Computed values

clean copper (111) surface, reaction Ru(dmpd)2 → C14H21Ru* + H* (by C-H scission; Ru(dmpd)2 = bis(2,4-dimethylpentadienyl)ruthenium) at a full inhibitor layer of aniline (bound by aniline → C6H6N* + ½ H2; 5.4 per nm²), less one molecule per cell,, 1.48 nm² slab cell, gas phase at 10 Pa by transition-state theory on rev-vdW-DF2//r²SCAN+rVV10 (remark: not checked against measurements; a product has no bond to the surface, and might desorb; with estimated vibrations) → log10 of the reverse rate constant in s⁻¹ (250 °C) -4.9
amorphous HfO2 with 6.7 OH per nm², reaction [C2H5O]* + Hf(NEtMe)4 → NEtMe* + [C2H5O]Hf(NEtMe)3 (Hf(NEtMe)4 = tetrakis(ethylmethylamido)hafnium) at a full inhibitor layer of ethanol (bound by EtOH + OH* → C2H5O* + H2O; 5.9 per nm²), 1.19 nm² cell, gas at 10 Pa by transition-state theory on r²SCAN+rVV10 (remark: not checked against measurements; from a constrained structure, not a true saddle; one patch of a glass that a learned potential made; with estimated vibrations) → log10 of the reverse rate constant in s⁻¹ (250 °C) -7.9, log10 of the reaction probability per collision (250 °C) -30.7
TiN (100), bare, reaction [C4H9S]* + AlH3(NMe3) → H* + [C4H9S]AlH2(NMe3) (AlH3(NMe3) = trihydrido(trimethylamine)aluminium) at a full inhibitor layer of butanethiol (bound by BuSH → C4H9S* + ½ H2; 5.6 per nm²), 1.78 nm² slab cell, gas phase at 10 Pa by transition-state theory on r²SCAN+rVV10 (remark: not checked against measurements; a higher saddle may lie on the way; from a constrained structure, not a true saddle; other bonds change too; the reference layer relaxed to a lower form; the top is only an upper limit; the top may be a constrained point on the way into the layer; with estimated vibrations) → log10 of the reverse rate constant in s⁻¹ (250 °C) 5.7
clean tungsten (110) surface, reaction [C4H9S]* + MoCl5 → Cl* + [C4H9S]MoCl4 at a full inhibitor layer of butanethiol (bound by BuSH → C4H9S* + ½ H2; 6.1 per nm²), 1.48 nm² slab cell, gas phase at 10 Pa by transition-state theory on optB88-vdW//r²SCAN+rVV10 (remark: not checked against measurements; each molecule is taken to wait as the bound ion; from a constrained structure, not a true saddle; other bonds change too; the top may be a constrained point on the way into the layer; with estimated vibrations) → log10 of the reverse rate constant in s⁻¹ (400 °C) 1.8
Ru(0001) + (2×2)-O_hcp at θ = 1/4, reaction Hf(OtBu)4 → C16H35HfO4* + H* (by C-H scission, on the surface's metal atoms; Hf(OtBu)4 = tetrakis(tert-butoxo)hafnium), 1.76 nm² slab cell, gas phase at 10 Pa by transition-state theory on r²SCAN+rVV10 (remark: this method missed its lab check on sticking probabilities; other bonds change too; with estimated vibrations) → log10 of the reverse rate constant in s⁻¹ (250 °C) 6.6
amorphous MoO3 with an OH density of 4.1 nm⁻², as a model of native Mo oxide, reaction O-H* + MoO2Cl2 → O-MoO2Cl* + HCl at a full inhibitor layer of pyridine (bound by pyridine → C5H4N* + H*; 2.0 per nm²), 1.46 nm² slab cell, gas phase at 10 Pa by transition-state theory on rev-vdW-DF2//r²SCAN+rVV10 (remark: not checked against measurements; from a constrained structure, not a true saddle; its electronic state is in doubt; one patch of a glass that a learned potential made; with estimated vibrations) → log10 of the reverse rate constant in s⁻¹ (400 °C) 12.8, log10 of the reaction probability per collision (400 °C) 0.0
clean molybdenum (110) surface, reaction Mo(CO)6 → Mo(CO)6* (between the inhibitors) at a full inhibitor layer of iodoethane (bound by EtI → C2H5* + I*; 2.6 per nm²), less one molecule per cell,, 1.54 nm² slab cell, gas phase at 10 Pa by transition-state theory on optB88-vdW//r²SCAN+rVV10 (remark: not checked against measurements; from a constrained structure, not a true saddle; the inhibitors move aside, over an unknown barrier; the top is only an upper limit; the top may be a constrained point on the way into the layer; with estimated vibrations) → log10 of the reverse rate constant in s⁻¹ (250 °C) -10.6, log10 of the reaction probability per collision (250 °C) 0.0
clean C54-TiSi2(001), reaction Ru(acac)3 → C15H20O6Ru* + H* (by C-H scission; Ru(acac)3 = tris(acetylacetonato)ruthenium), 1.57 nm² slab cell, gas phase at 10 Pa by transition-state theory on r²SCAN+rVV10 (remark: this method missed its lab check on sticking probabilities; crowded by its periodic images; other bonds change too; the slab has a lower form) → log10 of the reverse rate constant in s⁻¹ (250 °C) 12.2, log10 of the reaction probability per collision (250 °C) 0.0
clean cobalt (0001) surface, reaction Ru(PhEt)(Et-chd) → Ru(PhEt)* + Et-chd* (Ru(PhEt)(Et-chd) = (1-ethyl-1,4-cyclohexadiene)(ethylbenzene)ruthenium), 1.47 nm² slab cell, gas phase at 10 Pa by transition-state theory on optB88-vdW//r²SCAN+rVV10 (remark: r2SCAN+rVV10 missed its lab check on sticking probabilities; from a constrained structure, not a true saddle; with estimated vibrations) → log10 of the reverse rate constant in s⁻¹ (250 °C) -7.8, log10 of the reaction probability per collision (250 °C) 0.0
methylated amorphous SiO2 with 2.8 Si-CH3/nm² and 1.4 OH/nm² (model of SiOCH), reaction O-H* + SiH(NMe2)3 → O-SiH(NMe2)2* + HNMe2 (SiH(NMe2)3 = tris(dimethylamino)silane), 1.45 nm² slab cell, gas phase at 10 Pa by transition-state theory on optB88-vdW//r²SCAN+rVV10 (remark: r2SCAN+rVV10 missed its lab check on sticking probabilities; one patch of a glass that a learned potential made; the slab may have a lower form) → log10 of the reverse rate constant in s⁻¹ (250 °C) 0.9
hydroxylated m-ZrO2(-111) with 4.5 bridging OH/nm², reaction O-H* + Mo(cht)(CO)3 → O-Mo(CO)3(cht·H)* (Mo(cht)(CO)3 = tricarbonyl(cycloheptatriene)molybdenum), 1.33 nm² slab cell, gas phase at 10 Pa by transition-state theory on rev-vdW-DF2//r²SCAN+rVV10 (remark: this method missed its lab check on sticking probabilities; a lower, reacted state exists) → log10 of the reverse rate constant in s⁻¹ (250 °C) 10.6
(3 OH + 1 H2O) per 4 top Ga atoms on GaN(0001), reaction O-H* + MoCl5 → O-MoCl4* + HCl, 1.05 nm² slab cell, gas phase at 10 Pa by transition-state theory on optB88-vdW//r²SCAN+rVV10 (remark: r2SCAN+rVV10 missed its lab check on sticking probabilities; a higher saddle may lie on the way; a lower, reacted state exists; other bonds change too; the polar slab has an unscreened field; the slab has a lower form) → log10 of the reverse rate constant in s⁻¹ (250 °C) 6.4, log10 of the reaction probability per collision (250 °C) -0.5
amorphous Si3N4 with 4.3 F and 4.3 NH per nm², reaction N-H* + Ru(EtCp)2 → N-Ru(EtCp)* + EtCpH (Ru(EtCp)2 = bis(ethylcyclopentadienyl)ruthenium), 1.16 nm² cell, gas at 10 Pa by transition-state theory on rev-vdW-DF2//r²SCAN+rVV10 (remark: this method missed its lab check on sticking probabilities; its edge-sharing tetrahedra may be unusually reactive; one patch of a glass that a learned potential made; the slab has a lower form) → log10 of the reverse rate constant in s⁻¹ (250 °C) 5.0
Cu2O(100) with 5.6 bridging OH per nm² (a model of copper's native oxide), carrying the product of O-H* + RuCpEt(CO)2 → O-RuEt(CO)2* + CpH, reaction RuEt(CO)2* + H2 → RuH(CO)2* + C2H6, 1.43 nm² slab cell, gas phase at 10 Pa by transition-state theory on rev-vdW-DF2//r²SCAN+rVV10 (remark: not checked against measurements; a higher saddle may lie on the way; its electronic state is in doubt; the path was followed in a higher electronic state; the precursor's own reaction is doubtful) → log10 of the reverse rate constant in s⁻¹ (250 °C) 4.8
Co native oxide surface model: wurtzite CoO(0001), 5.7 OH/nm², all bridging, reaction Ru(tmm)(CO)3 → C7H5O3Ru* + H* (by C-H scission, and then H2O leaves to the gas; Ru(tmm)(CO)3 = tricarbonyl(trimethylenemethane)ruthenium) at a full inhibitor layer of aniline (bound by aniline + OH* → C6H6N* + H2O; 3.6 per nm²), less one molecule per cell,, 1.40 nm² slab cell, gas phase at 10 Pa by transition-state theory on optB88-vdW//r²SCAN+rVV10 (remark: not checked against measurements; an unconfirmed saddle; other bonds change too; this method nearly closes the oxide's gap; with estimated vibrations) → log10 of the reverse rate constant in s⁻¹ (250 °C) 11.8
hydroxylated rutile SnO2(110) surface, terminal OH density 4.7 nm⁻² and bridging OH density 4.7 nm⁻², reaction O-H* + RuCp2 → O-Ru(C5H5)* + CpH (RuCp2 = bis(cyclopentadienyl)ruthenium), 1.29 nm² slab cell, gas phase at 10 Pa by transition-state theory on r²SCAN+rVV10 (remark: this method missed its lab check on sticking probabilities; other bonds change too; sensitive to the slab's thickness) → log10 of the reverse rate constant in s⁻¹ (250 °C) 8.8, log10 of the reaction probability per collision (250 °C) -16.9
non-crystalline RuO2 skin on Ru(0001) carrying 3.8 OH groups per nm² (native oxide of ruthenium, modelled), reaction O-H* + Mo(NtBu)2(NMe2)2 → O-Mo(NtBu)2(NMe2)* + HNMe2 (Mo(NtBu)2(NMe2)2 = bis(tert-butylimido)bis(dimethylamido)molybdenum), 1.57 nm² slab cell, gas phase at 10 Pa by transition-state theory on r²SCAN+rVV10 (remark: this method missed its lab check on sticking probabilities; a lower path may exist; one patch of a glass that a learned potential made) → log10 of the reverse rate constant in s⁻¹ (250 °C) 10.2, log10 of the reaction probability per collision (250 °C) 0.0